MgPb2Se3 in P-3m1 | hybrid DFT (HSE06) | calculated max. energy gap near EF 0.876 eV | calculated E_LUMO − E_HOMO 0.876 eV
Hf4NbS10 in #12, chlorine substitutional on sulfur (Cl_S) (site 3 of 5), 1/30 substitution | SevenNet-0 (machine-learned potential) (remark: doubtful: it includes the strain energy of another functional's geometry) | energy of substitution -0.38 eV
La4Pt3Au in #25, neutral lanthanum monovacancy (V_La) (next to 2 Au and 5 Pt), supercell size: 32 atoms | DFT-PBEsol | mean density of states in a window of roughly ±0.4 eV centred on EF 0.736 states/eV per atom
Li2PdI6, K substituting for Li in a sheet, 1 in 8 | hybrid DFT (HSE06) | E_vac − E_CBM 5.28 eV